Computed values

## α-cristobalite SiO2(101) with 4.9 Q³ silanols per nm², RuO4 adsorbed, 1.63 nm² supercell, gas pressure 10 Pa
transition-state theory on r²SCAN+rVV10 results
remark: not checked against measurements
log10 of the equilibrium fractional coverage by the intact molecule at 250 °C, ignoring reactions: -7.6

## O-deficient site (V_O) with added H close to the a-SiO2/a-InGaZnO4 interface, 2.2 Å into the a-InGaZnO4 from interface 2
HISS results
remark: one site in one model; the defect moves or rebonds away from this site; an unsure charge correction; a lower structure may be missing; the passivant doesn't stay bonded at the defect; includes a wider rearrangement of the stack; not checked against measurements
binding energy Eb referenced to an isolated H atom, positive for a bound state, for the Fermi level at the valence band maximum of amorphous InGaZnO4: 6.35 eV
H binding energy with EF at midgap of a-InGaZnO4 (free-atom reference, positive = bound): 4.58 eV